Relaxed structures from a DFT study of the reaction SbH2* → SbH* + H* (decomposition of an adsorbed fragment; the group's H moves to a surface Si atom that is three or more bonds from its site, and its Sb atom bonds to a surface Ge atom that is two bonds from its site) at the two atoms of one dimer (Si-SbH2 and Si-H) on otherwise clean Si0.5Ge0.5(001)-2×1, strained to the lattice of Si (−2.0%)

They can include metastable forms and reference structures, such as a clean host or a free molecule. Learned potentials proposed many of the starting structures, and made any amorphous part.

A slab (Ge55H35SbSi57), relaxed in r2SCAN+rVV10 with the first 64 atoms held:
148
Lattice="15.3748 0 0 0 15.3748 0 0 0 25" pbc="T T F"
H 1.922 0.803 6.033
H 5.766 0.766 6
H 9.609 0.803 6.033
H 13.453 0.766 6
H 1.922 3.04 6.033
H 9.609 3.04 6.033
H 5.766 3.078 6
H 13.453 3.078 6
H 1.922 4.647 6.033
H 5.766 4.647 6.033
H 9.609 4.61 6
H 13.453 4.61 6
H 1.922 6.884 6.033
H 5.766 6.884 6.033
H 9.609 6.921 6
H 13.453 6.921 6
H 1.922 8.453 6
H 5.766 8.453 6
H 9.609 8.453 6
H 13.453 8.491 6.033
H 13.453 10.728 6.033
H 1.922 10.765 6
H 5.766 10.765 6
H 9.609 10.765 6
H 1.922 12.335 6.033
H 5.766 12.335 6.033
H 9.609 12.297 6
H 13.453 12.335 6.033
H 1.922 14.571 6.033
H 5.766 14.571 6.033
H 9.609 14.609 6
H 13.453 14.571 6.033
Si 1.922 1.922 7.018
Ge 5.766 1.922 7.018
Si 9.609 1.922 7.018
Ge 13.453 1.922 7.018
Si 1.922 5.766 7.018
Si 5.766 5.766 7.018
Ge 9.609 5.766 7.018
Ge 13.453 5.766 7.018
Ge 1.922 9.609 7.018
Ge 5.766 9.609 7.018
Ge 9.609 9.609 7.018
Si 13.453 9.609 7.018
Si 1.922 13.453 7.018
Si 5.766 13.453 7.018
Ge 9.609 13.453 7.018
Si 13.453 13.453 7.018
Si 0 1.922 8.424
Ge 3.844 1.922 8.424
Si 7.687 1.922 8.424
Ge 11.531 1.922 8.424
Ge 0 5.766 8.424
Si 3.844 5.766 8.424
Ge 7.687 5.766 8.424
Ge 11.531 5.766 8.424
Ge 0 9.609 8.424
Si 3.844 9.609 8.424
Si 7.687 9.609 8.424
Si 11.531 9.609 8.424
Ge 0 13.453 8.424
Ge 3.844 13.453 8.424
Si 7.687 13.453 8.424
Si 11.531 13.453 8.424
Si 7.666 0 9.79
Si 15.318 0.029 9.814
Ge 7.677 3.816 9.834
Si 11.605 3.845 9.83
Ge 15.33 3.816 9.845
Si 3.894 3.867 9.787
Ge 3.824 7.688 9.817
Ge 7.658 7.714 9.842
Ge 11.545 7.719 9.841
Si 15.344 7.687 9.826
Ge 3.879 11.504 9.834
Si 7.702 11.527 9.771
Si 11.563 11.532 9.777
Si 15.366 11.532 9.817
Ge 3.833 -0.001 9.873
Ge 11.546 15.342 9.863
Si 1.849 0.028 11.148
Ge 1.979 3.813 11.143
Si 1.868 7.715 11.145
Si 1.908 11.509 11.118
Si 9.628 11.524 11.082
Ge 9.668 3.803 11.168
Si 9.597 7.723 11.162
Si 9.555 15.348 11.156
Si 13.467 0.006 11.302
Ge 5.75 3.84 11.313
Si 13.444 3.834 11.315
Ge 5.731 7.701 11.334
Ge 13.476 7.712 11.327
Ge 5.839 11.528 11.29
Ge 13.469 11.541 11.279
Ge 5.789 15.367 11.317
Si 1.925 1.896 12.524
Si 9.601 1.864 12.524
Ge 1.92 5.785 12.537
Ge 9.672 5.793 12.517
Si 1.907 9.628 12.472
Si 9.647 9.642 12.454
Ge 1.908 13.445 12.492
Si 9.594 13.41 12.459
Si 13.443 1.922 12.689
Si 13.498 13.48 12.708
Ge 5.721 1.919 12.814
Ge 13.479 5.746 12.795
Ge 5.749 5.767 12.806
Ge 5.749 9.626 12.812
Si 13.478 9.638 12.753
Ge 5.794 13.435 12.813
Ge 0.043 1.867 14.042
Si 0.1 9.545 14.004
Si 7.843 9.619 13.988
Si 3.677 9.708 14.04
Ge 11.447 9.677 14.031
Ge 11.471 13.322 13.985
Ge 7.79 1.774 14.12
Si 3.69 2 14.083
Ge 11.475 2.061 14.064
Si 0.097 5.912 14.122
Ge 7.802 5.851 14.112
Si 3.745 13.279 14.078
Si 7.842 13.543 14.073
Si 0.05 13.569 14.07
Ge 3.761 5.64 14.22
Ge 11.453 5.724 14.165
Si 2.805 7.701 14.826
Si 0.952 11.563 14.781
Si 8.778 11.57 14.825
Si 0.957 3.892 14.85
Ge 2.855 15.313 14.883
Ge 10.555 15.363 14.872
Ge 8.777 3.816 14.985
Si 10.878 7.74 15.3
Si 8.485 7.797 15.314
Si 0.577 7.765 15.523
Si 11.072 3.848 15.65
Si 8.269 15.298 15.614
Ge 3.225 11.491 15.666
Ge 11.049 11.526 15.682
Ge 0.475 15.37 15.689
Ge 3.218 3.745 15.754
H 11.394 7.816 16.699
H 5.776 8.007 16.783
Sb 7.27 7.785 17.606
H 7.457 9.482 17.774

A slab (Ge55H35SbSi57), relaxed in r2SCAN+rVV10 with the first 64 atoms held:
148
Lattice="15.3748 0 0 0 15.3748 0 0 0 25" pbc="T T F"
H 1.922 0.803 6.033
H 5.766 0.766 6
H 9.609 0.803 6.033
H 13.453 0.766 6
H 1.922 3.04 6.033
H 9.609 3.04 6.033
H 5.766 3.078 6
H 13.453 3.078 6
H 1.922 4.647 6.033
H 5.766 4.647 6.033
H 9.609 4.61 6
H 13.453 4.61 6
H 1.922 6.884 6.033
H 5.766 6.884 6.033
H 9.609 6.921 6
H 13.453 6.921 6
H 1.922 8.453 6
H 5.766 8.453 6
H 9.609 8.453 6
H 13.453 8.491 6.033
H 13.453 10.728 6.033
H 1.922 10.765 6
H 5.766 10.765 6
H 9.609 10.765 6
H 1.922 12.335 6.033
H 5.766 12.335 6.033
H 9.609 12.297 6
H 13.453 12.335 6.033
H 1.922 14.571 6.033
H 5.766 14.571 6.033
H 9.609 14.609 6
H 13.453 14.571 6.033
Si 1.922 1.922 7.018
Ge 5.766 1.922 7.018
Si 9.609 1.922 7.018
Ge 13.453 1.922 7.018
Si 1.922 5.766 7.018
Si 5.766 5.766 7.018
Ge 9.609 5.766 7.018
Ge 13.453 5.766 7.018
Ge 1.922 9.609 7.018
Ge 5.766 9.609 7.018
Ge 9.609 9.609 7.018
Si 13.453 9.609 7.018
Si 1.922 13.453 7.018
Si 5.766 13.453 7.018
Ge 9.609 13.453 7.018
Si 13.453 13.453 7.018
Si 0 1.922 8.424
Ge 3.844 1.922 8.424
Si 7.687 1.922 8.424
Ge 11.531 1.922 8.424
Ge 0 5.766 8.424
Si 3.844 5.766 8.424
Ge 7.687 5.766 8.424
Ge 11.531 5.766 8.424
Ge 0 9.609 8.424
Si 3.844 9.609 8.424
Si 7.687 9.609 8.424
Si 11.531 9.609 8.424
Ge 0 13.453 8.424
Ge 3.844 13.453 8.424
Si 7.687 13.453 8.424
Si 11.531 13.453 8.424
Si 7.694 0.002 9.779
Si 15.344 0.028 9.807
Ge 7.631 3.818 9.843
Si 11.566 3.839 9.825
Ge 15.294 3.813 9.84
Si 3.854 3.869 9.788
Si 0.02 7.688 9.821
Ge 3.884 7.691 9.817
Ge 7.699 7.712 9.844
Ge 11.583 7.718 9.843
Ge 3.843 11.501 9.839
Si 7.67 11.529 9.79
Si 11.524 11.532 9.775
Si 15.338 11.532 9.822
Ge 3.873 0 9.867
Ge 11.579 15.344 9.864
Si 1.886 0.032 11.122
Ge 1.927 3.814 11.144
Si 1.931 7.723 11.131
Si 1.869 11.51 11.135
Si 9.6 11.527 11.104
Si 9.585 15.361 11.141
Ge 9.626 3.792 11.165
Si 9.647 7.714 11.168
Si 13.51 0 11.305
Si 13.397 3.814 11.3
Ge 5.689 3.855 11.327
Ge 13.532 7.708 11.316
Ge 5.785 11.519 11.313
Ge 13.417 11.546 11.269
Ge 5.835 15.372 11.312
Ge 5.789 7.703 11.353
Si 1.924 1.886 12.512
Si 9.589 1.859 12.531
Ge 1.925 5.798 12.518
Ge 9.611 5.775 12.523
Si 1.907 9.617 12.484
Si 9.571 9.63 12.469
Si 9.573 13.44 12.456
Ge 1.897 13.469 12.477
Si 13.43 1.913 12.69
Si 13.501 9.637 12.732
Si 13.479 13.472 12.716
Ge 5.709 1.918 12.806
Ge 13.514 5.73 12.765
Ge 5.789 5.773 12.837
Ge 5.772 13.447 12.813
Ge 5.775 9.622 12.855
Ge 0.04 2.049 14.028
Ge 11.462 9.561 13.987
Si 0.098 9.718 14.018
Si 0.049 13.287 14.041
Ge 11.448 13.626 13.999
Si 3.675 1.776 14.075
Ge 11.457 1.825 14.054
Ge 7.764 2.006 14.139
Si 0.119 5.642 14.117
Ge 11.497 5.812 14.134
Si 3.683 9.506 14.057
Si 7.857 9.693 14.068
Si 7.826 13.327 14.059
Si 3.719 13.611 14.077
Ge 7.835 5.714 14.161
Ge 3.759 5.939 14.181
Si 0.953 7.699 14.798
Ge 2.812 11.563 14.85
Si 8.698 15.334 14.837
Ge 2.817 3.838 14.915
Si 10.514 3.821 14.873
Ge 10.494 11.586 14.865
Ge 0.909 15.327 14.901
Si 10.752 7.73 15.331
Si 8.361 7.754 15.298
Si 0.51 11.504 15.536
Si 0.515 3.842 15.607
Si 3.146 7.791 15.607
Si 8.215 11.522 15.558
Ge 3.285 -0.001 15.72
Ge 10.977 0.003 15.714
Ge 8.273 3.84 15.781
H 11.35 7.798 16.695
H 5.99 6.826 17.064
H 6.522 9.189 17.404
Sb 7.327 7.702 17.688

A slab (Ge55H35SbSi57), relaxed in r2SCAN+rVV10 with the first 64 atoms held:
148
Lattice="15.3748 0 0 0 15.3748 0 0 0 25" pbc="T T F"
H 1.922 0.803 6.033
H 5.766 0.766 6
H 9.609 0.803 6.033
H 13.453 0.766 6
H 1.922 3.04 6.033
H 9.609 3.04 6.033
H 5.766 3.078 6
H 13.453 3.078 6
H 1.922 4.647 6.033
H 5.766 4.647 6.033
H 9.609 4.61 6
H 13.453 4.61 6
H 1.922 6.884 6.033
H 5.766 6.884 6.033
H 9.609 6.921 6
H 13.453 6.921 6
H 1.922 8.453 6
H 5.766 8.453 6
H 9.609 8.453 6
H 13.453 8.491 6.033
H 13.453 10.728 6.033
H 1.922 10.765 6
H 5.766 10.765 6
H 9.609 10.765 6
H 1.922 12.335 6.033
H 5.766 12.335 6.033
H 9.609 12.297 6
H 13.453 12.335 6.033
H 1.922 14.571 6.033
H 5.766 14.571 6.033
H 9.609 14.609 6
H 13.453 14.571 6.033
Si 1.922 1.922 7.018
Ge 5.766 1.922 7.018
Si 9.609 1.922 7.018
Ge 13.453 1.922 7.018
Si 1.922 5.766 7.018
Si 5.766 5.766 7.018
Ge 9.609 5.766 7.018
Ge 13.453 5.766 7.018
Ge 1.922 9.609 7.018
Ge 5.766 9.609 7.018
Ge 9.609 9.609 7.018
Si 13.453 9.609 7.018
Si 1.922 13.453 7.018
Si 5.766 13.453 7.018
Ge 9.609 13.453 7.018
Si 13.453 13.453 7.018
Si 0 1.922 8.424
Ge 3.844 1.922 8.424
Si 7.687 1.922 8.424
Ge 11.531 1.922 8.424
Ge 0 5.766 8.424
Si 3.844 5.766 8.424
Ge 7.687 5.766 8.424
Ge 11.531 5.766 8.424
Ge 0 9.609 8.424
Si 3.844 9.609 8.424
Si 7.687 9.609 8.424
Si 11.531 9.609 8.424
Ge 0 13.453 8.424
Ge 3.844 13.453 8.424
Si 7.687 13.453 8.424
Si 11.531 13.453 8.424
Si 7.666 0 9.79
Si 15.318 0.029 9.814
Ge 7.676 3.816 9.834
Si 11.604 3.845 9.83
Ge 15.329 3.816 9.845
Si 3.893 3.867 9.787
Ge 3.823 7.688 9.818
Ge 7.658 7.714 9.842
Ge 11.545 7.718 9.841
Si 15.343 7.686 9.825
Ge 3.878 11.504 9.834
Si 7.702 11.527 9.771
Si 11.563 11.533 9.778
Si 15.366 11.532 9.817
Ge 11.546 15.342 9.863
Ge 3.833 15.373 9.873
Si 1.848 0.027 11.148
Ge 1.978 3.813 11.144
Si 1.867 7.714 11.145
Si 1.908 11.51 11.119
Si 9.628 11.525 11.083
Ge 9.667 3.803 11.168
Si 9.597 7.724 11.162
Si 9.555 15.348 11.156
Si 13.466 0.007 11.302
Ge 5.749 3.839 11.313
Si 13.443 3.834 11.315
Ge 5.731 7.7 11.334
Ge 13.475 7.713 11.326
Ge 5.838 11.527 11.29
Ge 13.469 11.542 11.278
Ge 5.788 15.366 11.318
Si 1.923 1.895 12.523
Si 9.6 1.864 12.524
Ge 1.918 5.785 12.539
Ge 9.67 5.793 12.518
Si 1.906 9.628 12.47
Si 9.646 9.642 12.455
Ge 1.907 13.445 12.495
Si 9.593 13.411 12.46
Si 13.442 1.923 12.689
Si 13.498 13.482 12.708
Ge 5.721 1.918 12.814
Ge 13.478 5.746 12.795
Ge 5.747 5.766 12.806
Ge 5.749 9.625 12.812
Si 13.477 9.639 12.753
Ge 5.793 13.434 12.814
Ge 0.043 1.871 14.041
Si 0.099 9.549 14.002
Si 7.843 9.619 13.989
Si 3.675 9.705 14.038
Ge 11.446 9.677 14.031
Ge 11.471 13.322 13.986
Ge 7.789 1.774 14.119
Si 3.688 1.996 14.082
Ge 11.474 2.06 14.064
Si 0.093 5.915 14.124
Ge 7.799 5.851 14.113
Si 3.745 13.275 14.081
Si 7.842 13.542 14.074
Si 0.048 13.572 14.073
Ge 3.76 5.635 14.222
Ge 11.451 5.723 14.164
Si 2.802 7.698 14.821
Si 0.949 11.566 14.781
Si 8.779 11.57 14.826
Si 0.954 3.896 14.852
Ge 2.854 15.309 14.882
Ge 10.553 15.362 14.873
Ge 8.776 3.816 14.984
Si 10.877 7.74 15.299
Si 8.485 7.798 15.314
Si 0.575 7.77 15.521
Si 11.071 3.847 15.649
Si 8.267 15.299 15.615
Ge 0.475 0.001 15.691
Ge 3.223 11.487 15.667
Ge 11.05 11.525 15.683
Ge 3.214 3.741 15.755
H 11.393 7.816 16.699
H 5.788 8.059 16.808
Sb 7.284 7.794 17.614
H 7.516 9.484 17.793

A slab (Ge55H37SbSi57), relaxed in r2SCAN+rVV10 with the first 64 atoms held:
150
Lattice="15.3748 0 0 0 15.3748 0 0 0 25" pbc="T T F"
H 1.922 0.803 6.033
H 5.766 0.766 6
H 9.609 0.803 6.033
H 13.453 0.766 6
H 1.922 3.04 6.033
H 9.609 3.04 6.033
H 5.766 3.078 6
H 13.453 3.078 6
H 1.922 4.647 6.033
H 5.766 4.647 6.033
H 9.609 4.61 6
H 13.453 4.61 6
H 1.922 6.884 6.033
H 5.766 6.884 6.033
H 9.609 6.921 6
H 13.453 6.921 6
H 1.922 8.453 6
H 5.766 8.453 6
H 9.609 8.453 6
H 13.453 8.491 6.033
H 13.453 10.728 6.033
H 1.922 10.765 6
H 5.766 10.765 6
H 9.609 10.765 6
H 1.922 12.335 6.033
H 5.766 12.335 6.033
H 9.609 12.297 6
H 13.453 12.335 6.033
H 1.922 14.571 6.033
H 5.766 14.571 6.033
H 9.609 14.609 6
H 13.453 14.571 6.033
Si 1.922 1.922 7.018
Ge 5.766 1.922 7.018
Si 9.609 1.922 7.018
Ge 13.453 1.922 7.018
Si 1.922 5.766 7.018
Si 5.766 5.766 7.018
Ge 9.609 5.766 7.018
Ge 13.453 5.766 7.018
Ge 1.922 9.609 7.018
Ge 5.766 9.609 7.018
Ge 9.609 9.609 7.018
Si 13.453 9.609 7.018
Si 1.922 13.453 7.018
Si 5.766 13.453 7.018
Ge 9.609 13.453 7.018
Si 13.453 13.453 7.018
Si 0 1.922 8.424
Ge 3.844 1.922 8.424
Si 7.687 1.922 8.424
Ge 11.531 1.922 8.424
Ge 0 5.766 8.424
Si 3.844 5.766 8.424
Ge 7.687 5.766 8.424
Ge 11.531 5.766 8.424
Ge 0 9.609 8.424
Si 3.844 9.609 8.424
Si 7.687 9.609 8.424
Si 11.531 9.609 8.424
Ge 0 13.453 8.424
Ge 3.844 13.453 8.424
Si 7.687 13.453 8.424
Si 11.531 13.453 8.424
Si 7.667 0.004 9.801
Si 15.313 0.029 9.817
Ge 7.663 3.813 9.826
Si 11.617 3.829 9.804
Ge 15.336 3.81 9.84
Si 3.879 3.86 9.785
Ge 3.839 7.695 9.803
Ge 7.666 7.718 9.84
Ge 11.567 7.735 9.824
Si 15.361 7.691 9.815
Ge 3.875 11.499 9.847
Si 7.696 11.526 9.782
Si 11.536 11.525 9.795
Si 15.36 11.53 9.825
Ge 3.833 0.001 9.883
Ge 11.526 15.349 9.88
Ge 9.681 3.764 11.109
Si 1.887 7.708 11.124
Si 9.626 7.762 11.131
Si 1.9 11.494 11.137
Si 9.601 11.507 11.131
Si 1.841 0.023 11.154
Si 9.537 0.001 11.203
Ge 1.968 3.812 11.158
Ge 5.793 0.003 11.337
Si 13.459 0.002 11.309
Ge 5.729 3.83 11.3
Si 13.445 3.814 11.291
Ge 5.735 7.714 11.325
Ge 13.496 7.726 11.306
Ge 5.84 11.517 11.313
Ge 13.451 11.544 11.282
Ge 9.755 5.785 12.351
Si 1.909 1.889 12.54
Ge 1.984 5.795 12.514
Si 1.935 9.598 12.471
Si 9.592 9.616 12.537
Ge 1.901 13.439 12.5
Si 9.578 13.418 12.48
Si 9.535 1.915 12.577
Si 13.437 1.921 12.694
Ge 13.518 5.739 12.728
Si 13.486 13.478 12.723
Ge 5.729 1.932 12.845
Ge 5.736 5.767 12.753
Si 13.449 9.636 12.753
Ge 5.79 13.438 12.822
Ge 5.752 9.617 12.851
Ge 7.895 5.778 13.798
Ge 11.45 1.994 14.044
Si 0.13 5.816 14.05
Ge 11.485 5.787 14.045
Si 0.094 9.597 13.965
Ge 11.458 13.312 14.009
Ge 0.028 1.839 14.071
Si 3.684 2.021 14.091
Si 7.794 9.532 14.149
Si 3.665 9.681 14.051
Ge 11.425 9.665 14.067
Si 3.739 13.309 14.083
Si 7.834 13.519 14.092
Si 0.044 13.558 14.084
Ge 7.768 1.885 14.229
Ge 3.757 5.72 14.182
Si 0.995 11.578 14.792
Si 1.019 3.836 14.855
Si 8.75 11.531 14.881
Ge 2.852 15.339 14.898
Ge 10.496 15.334 14.897
Si 10.823 3.905 15.318
Si 8.452 7.537 15.294
Si 0.749 7.737 15.259
Si 10.837 7.699 15.281
Si 3.148 7.754 15.282
Ge 8.391 4.023 15.393
Ge 3.258 11.5 15.645
Si 8.229 15.309 15.623
Ge 3.273 3.8 15.725
Ge 11.035 11.521 15.702
Ge 0.469 15.349 15.706
H 6.062 5.892 16.601
H 0.141 7.762 16.62
H 11.452 3.878 16.67
H 11.387 7.689 16.669
H 3.627 7.83 16.695
Sb 7.646 5.905 17.278

A slab (Ge55H35SbSi57), relaxed in r2SCAN+rVV10 with the first 64 atoms held:
148
Lattice="15.3748 0 0 0 15.3748 0 0 0 25" pbc="T T F"
H 1.922 0.803 6.033
H 5.766 0.766 6
H 9.609 0.803 6.033
H 13.453 0.766 6
H 1.922 3.04 6.033
H 9.609 3.04 6.033
H 5.766 3.078 6
H 13.453 3.078 6
H 1.922 4.647 6.033
H 5.766 4.647 6.033
H 9.609 4.61 6
H 13.453 4.61 6
H 1.922 6.884 6.033
H 5.766 6.884 6.033
H 9.609 6.921 6
H 13.453 6.921 6
H 1.922 8.453 6
H 5.766 8.453 6
H 9.609 8.453 6
H 13.453 8.491 6.033
H 13.453 10.728 6.033
H 1.922 10.765 6
H 5.766 10.765 6
H 9.609 10.765 6
H 1.922 12.335 6.033
H 5.766 12.335 6.033
H 9.609 12.297 6
H 13.453 12.335 6.033
H 1.922 14.571 6.033
H 5.766 14.571 6.033
H 9.609 14.609 6
H 13.453 14.571 6.033
Si 1.922 1.922 7.018
Ge 5.766 1.922 7.018
Si 9.609 1.922 7.018
Ge 13.453 1.922 7.018
Si 1.922 5.766 7.018
Si 5.766 5.766 7.018
Ge 9.609 5.766 7.018
Ge 13.453 5.766 7.018
Ge 1.922 9.609 7.018
Ge 5.766 9.609 7.018
Ge 9.609 9.609 7.018
Si 13.453 9.609 7.018
Si 1.922 13.453 7.018
Si 5.766 13.453 7.018
Ge 9.609 13.453 7.018
Si 13.453 13.453 7.018
Si 0 1.922 8.424
Ge 3.844 1.922 8.424
Si 7.687 1.922 8.424
Ge 11.531 1.922 8.424
Ge 0 5.766 8.424
Si 3.844 5.766 8.424
Ge 7.687 5.766 8.424
Ge 11.531 5.766 8.424
Ge 0 9.609 8.424
Si 3.844 9.609 8.424
Si 7.687 9.609 8.424
Si 11.531 9.609 8.424
Ge 0 13.453 8.424
Ge 3.844 13.453 8.424
Si 7.687 13.453 8.424
Si 11.531 13.453 8.424
Si 7.668 0.004 9.8
Si 15.314 0.029 9.816
Ge 7.667 3.813 9.829
Si 11.618 3.828 9.804
Ge 15.339 3.811 9.84
Si 3.882 3.861 9.784
Ge 3.832 7.696 9.807
Ge 7.662 7.718 9.839
Ge 11.565 7.735 9.823
Si 15.36 7.691 9.816
Ge 3.875 11.498 9.846
Si 7.696 11.526 9.78
Si 11.535 11.525 9.794
Si 15.361 11.529 9.825
Ge 3.836 0.001 9.881
Ge 11.525 15.35 9.88
Si 1.844 0.023 11.15
Ge 9.686 3.759 11.117
Si 1.88 7.709 11.135
Si 9.623 7.764 11.13
Si 1.901 11.494 11.138
Si 9.6 11.508 11.129
Si 9.536 0.001 11.203
Ge 1.971 3.811 11.158
Ge 5.794 0.003 11.335
Si 13.459 0.001 11.307
Ge 5.732 3.829 11.3
Si 13.446 3.812 11.29
Ge 5.731 7.717 11.326
Ge 13.493 7.727 11.304
Ge 5.841 11.519 11.311
Ge 13.451 11.545 11.28
Ge 9.755 5.785 12.35
Si 1.912 1.886 12.536
Ge 1.99 5.793 12.524
Si 1.935 9.601 12.482
Si 9.589 9.617 12.535
Ge 1.903 13.442 12.496
Si 9.579 13.418 12.477
Si 9.532 1.912 12.587
Si 13.442 1.92 12.691
Ge 13.514 5.739 12.725
Si 13.487 13.479 12.721
Ge 5.728 1.93 12.845
Ge 5.736 5.767 12.751
Si 13.442 9.637 12.751
Ge 5.791 13.438 12.821
Ge 5.753 9.62 12.851
Ge 7.895 5.784 13.797
Si 0.078 9.603 13.973
Ge 11.457 13.316 14.004
Ge 0.033 1.837 14.065
Si 3.684 2.021 14.089
Ge 11.462 2 14.051
Si 0.117 5.813 14.057
Ge 11.491 5.788 14.054
Si 7.793 9.532 14.149
Si 3.67 9.688 14.056
Ge 11.42 9.668 14.066
Si 3.739 13.308 14.079
Si 7.835 13.521 14.089
Si 0.047 13.56 14.077
Ge 7.762 1.876 14.235
Ge 3.767 5.713 14.189
Si 0.992 11.578 14.793
Si 1.014 3.836 14.854
Si 8.751 11.532 14.877
Ge 2.852 15.338 14.894
Ge 10.503 15.338 14.896
Si 0.773 7.736 15.206
Si 10.81 3.905 15.305
Si 8.452 7.538 15.297
Si 10.837 7.704 15.283
Si 3.165 7.754 15.281
Ge 8.379 4.02 15.393
Ge 3.256 11.505 15.649
Si 8.234 15.303 15.628
Ge 3.27 3.795 15.728
Ge 11.035 11.527 15.7
Ge 0.469 15.349 15.704
H 6.056 5.899 16.591
H 11.387 7.7 16.671
H 3.633 7.83 16.696
Sb 7.637 5.905 17.276

A slab (Ge55H35SbSi57), relaxed in r2SCAN+rVV10 with the first 64 atoms held:
148
Lattice="15.3748 0 0 0 15.3748 0 0 0 25" pbc="T T F"
H 1.922 0.803 6.033
H 5.766 0.766 6
H 9.609 0.803 6.033
H 13.453 0.766 6
H 1.922 3.04 6.033
H 9.609 3.04 6.033
H 5.766 3.078 6
H 13.453 3.078 6
H 1.922 4.647 6.033
H 5.766 4.647 6.033
H 9.609 4.61 6
H 13.453 4.61 6
H 1.922 6.884 6.033
H 5.766 6.884 6.033
H 9.609 6.921 6
H 13.453 6.921 6
H 1.922 8.453 6
H 5.766 8.453 6
H 9.609 8.453 6
H 13.453 8.491 6.033
H 13.453 10.728 6.033
H 1.922 10.765 6
H 5.766 10.765 6
H 9.609 10.765 6
H 1.922 12.335 6.033
H 5.766 12.335 6.033
H 9.609 12.297 6
H 13.453 12.335 6.033
H 1.922 14.571 6.033
H 5.766 14.571 6.033
H 9.609 14.609 6
H 13.453 14.571 6.033
Si 1.922 1.922 7.018
Ge 5.766 1.922 7.018
Si 9.609 1.922 7.018
Ge 13.453 1.922 7.018
Si 1.922 5.766 7.018
Si 5.766 5.766 7.018
Ge 9.609 5.766 7.018
Ge 13.453 5.766 7.018
Ge 1.922 9.609 7.018
Ge 5.766 9.609 7.018
Ge 9.609 9.609 7.018
Si 13.453 9.609 7.018
Si 1.922 13.453 7.018
Si 5.766 13.453 7.018
Ge 9.609 13.453 7.018
Si 13.453 13.453 7.018
Si 0 1.922 8.424
Ge 3.844 1.922 8.424
Si 7.687 1.922 8.424
Ge 11.531 1.922 8.424
Ge 0 5.766 8.424
Si 3.844 5.766 8.424
Ge 7.687 5.766 8.424
Ge 11.531 5.766 8.424
Ge 0 9.609 8.424
Si 3.844 9.609 8.424
Si 7.687 9.609 8.424
Si 11.531 9.609 8.424
Ge 0 13.453 8.424
Ge 3.844 13.453 8.424
Si 7.687 13.453 8.424
Si 11.531 13.453 8.424
Si 7.677 0.001 9.799
Si 15.319 0.028 9.81
Ge 15.325 3.822 9.839
Si 3.885 3.875 9.785
Ge 3.833 7.683 9.818
Ge 7.668 7.709 9.846
Ge 11.567 7.703 9.826
Si 15.354 7.687 9.821
Ge 3.866 11.506 9.819
Si 7.693 11.533 9.765
Si 11.582 11.545 9.76
Si 15.372 11.533 9.811
Ge 7.665 3.806 9.859
Si 11.565 3.836 9.867
Ge 11.535 15.339 9.872
Ge 3.842 15.373 9.878
Si 9.644 11.529 11.033
Si 1.85 0.028 11.143
Ge 1.97 3.822 11.142
Si 1.875 7.719 11.143
Si 9.629 7.673 11.135
Si 1.908 11.509 11.118
Si 9.552 15.309 11.195
Si 13.464 0.007 11.295
Ge 9.625 3.817 11.267
Ge 5.727 3.883 11.325
Si 13.436 3.867 11.303
Ge 5.736 7.688 11.335
Ge 13.49 7.727 11.314
Ge 5.813 11.522 11.261
Ge 13.479 11.542 11.265
Ge 5.804 15.369 11.333
Si 9.715 9.628 12.323
Si 1.914 1.898 12.513
Ge 1.908 5.791 12.541
Si 1.924 9.63 12.474
Ge 1.892 13.447 12.49
Si 9.546 13.363 12.494
Si 9.574 1.768 12.645
Si 13.478 1.949 12.646
Ge 9.576 5.826 12.618
Si 13.481 9.646 12.74
Si 13.496 13.477 12.696
Ge 5.678 1.944 12.795
Ge 13.461 5.776 12.796
Ge 5.765 9.629 12.775
Ge 5.76 13.413 12.802
Ge 5.791 5.793 12.863
Si 7.936 9.667 13.754
Ge 0.047 1.889 14.033
Ge 11.548 2.149 14.034
Si 0.103 9.561 13.987
Si 3.706 9.706 14.034
Ge 11.438 9.749 13.975
Ge 11.467 13.293 13.962
Si 3.664 2.009 14.081
Si 0.078 5.939 14.126
Si 3.724 13.268 14.076
Si 7.774 13.273 14.104
Si 0.038 13.578 14.068
Ge 7.677 2.136 14.192
Ge 3.758 5.644 14.211
Ge 11.435 5.867 14.166
Ge 7.787 5.838 14.29
Si 8.425 0.017 14.832
Ge 10.792 0.038 14.83
Si 0.947 3.921 14.844
Si 2.808 7.707 14.816
Si 0.945 11.574 14.778
Ge 2.85 15.311 14.873
Si 10.799 7.87 15.29
Si 8.405 7.981 15.28
Si 8.512 11.34 15.27
Si 10.781 3.944 15.39
Si 0.58 7.792 15.516
Ge 0.468 0.011 15.679
Ge 3.219 11.483 15.663
Ge 10.987 11.521 15.668
Ge 3.203 3.758 15.752
Ge 8.317 3.921 15.783
H 5.983 9.677 16.367
H 11.516 3.809 16.682
H 11.36 7.951 16.671
Sb 7.516 9.696 17.158
